DFT results

OH-terminated amorphous SiO2 (4.1 OH nm⁻²), reaction O-H* + Ru(acac)2(CO)2 → O-Ru(acac)(CO)2* + Hacac (Ru(acac)2(CO)2 = bis(acetylacetonato)dicarbonylruthenium) at a full inhibitor layer of acetic acid (bound by AcOH + OH* → C2H3O2* + H2O; 3.4 per nm²), 1.45 nm² surface unit cell by ωB97M-V//r2SCAN+rVV10 (remark: not checked against measurements; crowded by its periodic images; from a constrained structure, not a true saddle; one patch of a glass that a learned potential made; other bonds change too; the slab has a lower form) -> activation barrier (from the adsorbed state) 2.25 eV
InGaZnO4 quenched into the amorphous state at 3 K ps⁻¹, In atom (neighbours O at 2.07, 2.07, 2.11, 2.22 and 2.27 Å; nearest metal Zn at 3.18 Å; 3.2 Å from the defect) at interstitial H (charge 0; as H on metal; nearest metals Zn at 1.7 Å, Zn at 1.7 Å, Ga at 2.8 Å, In at 3.1 Å and In at 3.2 Å) by r2SCAN meta-GGA (remark: a learned potential made the glass; the structure isn't a minimum in HSE06; this method's Ga and In couplings were 30 to 70% too small in two measured radicals; the isotropic part lacks core polarization; this form is never the stable one in HSE06) -> isotropic ¹¹⁵In hyperfine coupling -54.1 MHz, principal ¹¹⁵In hyperfine value (smallest in size) -52.0 MHz, principal ¹¹⁵In hyperfine value (middle in size) -54.5 MHz, principal ¹¹⁵In hyperfine value (largest in size) -55.8 MHz